Computed values

Within r²SCAN, a Zn atom (bonded to 4 O; 3.40 Å from the defect) at an O vacancy (charge +2; the missing O was bonded to 3 Ga; nearest metals Ga at 2.5 Å, Ga at 2.7 Å, Ga at 3.3 Å, Zn at 3.3 Å and Zn at 3.4 Å) in amorphous In-Ga-Zn oxide (In:Ga:Zn = 1:2:1) (remark: not checked against measurements; a learned potential made the glass; includes a lasting rearrangement of the glass; without the cell's charged background, about 0.2 eV higher per unit of positive charge; with the core hole its sign may differ) is found to have an initial-state Zn 1s core-level binding energy shift relative to the Zn average in the defect-free film of 0.58 eV and an initial-state ΔBE(Zn 1s) vs. the same atom without the defect of 0.42 eV.

The reaction MoF6 → MoF5* + F* (dissociative adsorption) on unpassivated Ru(0001) surface (1.01 nm² surface cell) was studied in r2SCAN+rVV10, where its R(Mo-F) in the transition-state geometry, bond broken equals 2.20 angstrom and its lower bound on the size of the imaginary frequency along the reaction coordinate at the TS equals 57 cm-1.

Within r2SCAN with HSE06 band edges + a polaron self-interaction correction, Nb_Bi in Aurivillius-phase SrBi2Ta2O9 in Cmc2_1 (under the most favourable growth conditions for the dopant, Δμ_Nb = -4.82 eV and Δμ_Bi = 0 eV relative to the elemental phases) (remark: not checked against measurements) is found to have an E_f(q = +1, EF = E_VBM) of -0.24 eV.

a two-atom system of uncharged Br and Mo in free space (lowest-lying state found, measured from the free-atom dissociation limit) was studied in scalar-relativistic r2SCAN (remark: not checked against measurements), where its V(r = 1.3 Å) equals 50.28 eV, its V(r = 1.4 Å) equals 32.37 eV, its V(r = 1.5 Å) equals 20.51 eV, its V(r = 1.6 Å) equals 12.25 eV, its V(r = 1.8 Å) equals 2.872 eV and its V(r = 2 Å) equals -1.291 eV.